First-principles data

Q: What does r²SCAN give for YInGaAlAs4 (space group Pm)?
A: The volume per atom is 26.8 Å³/atom.